Crystal, Space group, Case, Method, Remark, Result
zinc-blende GaAs, F-43m, "interstitial Na, in the lowest form on its migration path", HSE06, the same calculation in r2SCAN missed its lab check, "one third of the trace of the isotropic elastic dipole tensor, Tr(P)/3, in the +1 charge state with the Fermi energy at the valence-band edge (positive if the defect expands the lattice) 7.3 eV"
amorphous InGaZnO_x (In/Ga/Zn molar ratio 4/2/3), -, "Zn atom (bonded to 4 O at 1.91 to 2.05 Å), defect-free, melt-quenched sample 1", r2SCAN with semicore states, such values missed their lab check; a learned potential made the glass, electric quadrupole interaction constant C_Q(⁶⁷Zn) -13.9 MHz